Computed values

PBEsol ΔSCF on r2SCAN+rVV10 geometries run on hydroxylated wurtzite ZnO(0001) with a bridging OH density of 5.6 × 10¹⁴ cm⁻², surface Zn atom (bonded to 4 O; 1.2 Å below the adsorbate-free surface's top heavy atom; one of 2 alike) beside the adsorbed product of the step O-H* + In(acac)3 → O-In(acac)2* + Hacac, adsorbate coverage of 0.92 per nm² (remark: its lab check passed, but had no case like this; the slab has an unscreened polarization field; the slab's own field lowers the top's lines by roughly 0.2 eV against the substrate's; the product may have lower forms) finished: Zn 2p3/2 chemical shift referenced to the substrate's own Zn 2p3/2 line = 0.21 eV